Task: estimate the ωB97M-V/SMD//B3LYP-D4 with no outer waters result for aqueous [Ce(C4H5NO4)(H2O)6]⁺ (tricapped trigonal prismatic, doublet, ligand bound by 1 amine N and 2 carboxyl O; ligand, in any protonation state: iminodiacetate) (remark: a structure keeps a stray imaginary mode).
Answer: Wiberg index of the cerium–carboxyl oxygen bond 0.44, Wiberg bond index between Ce and the amine N of the ligand 0.29, lowest Ce–OH2 Wiberg bond index 0.26 and maximum cerium–water bond order (Wiberg) 0.28